First-principles data

At the hybrid DFT (HSE06) level, C on Al's site next to Si on Al's site in alpha-Al2O3 (space group R-3c) (in its lowest form at each charge) (remark: the supercell may bias an open shell's anisotropy; not checked against measurements) shows a formation enthalpy change ΔHf of the defect (q = +1, EF = E_VBM) at -1.5% hydrostatic volumetric strain of -104 meV, a formation enthalpy change ΔHf of the defect (q = +1, EF = E_VBM) at +1.5% hydrostatic volumetric strain of 94 meV, a change in defect formation energy at -2% biaxial strain in the (001) plane for charge state +1, with the Fermi level at the VBM of -514 meV, a strain-induced shift in formation energy for charge state q = +1 with EF at the valence band maximum, uniaxial stress along [100], ε = -1% of -86 meV and a strain-induced shift in formation energy for charge state q = +1 with EF at the valence band maximum, uniaxial stress along [100], ε = +1% of 118 meV.

At the r2SCAN on r2SCAN+rVV10 geometries level, the reaction Si-H + CH3OH → Si-OCH3 + H2 of one molecule with one Si-H bond in hydrogenated amorphous silicon, with 10% H (modelled as H12Si108) (at one 1.5 Å bond picked for a low transition state, with the attacked Si bonded to H at 1.50, Si at 2.32, Si at 2.36 and Si at 2.37 Å, and the leaving H to 1 Si) (remark: barely checked against measurements; a learned potential made the glass; other bonds change too; probably about 0.2 eV too low, to judge by coupled cluster on molecules; includes the molecule's move from another atom, where it may react more easily) shows a reaction barrier measured from the molecule's most stable state beside the bond of 1.54 eV.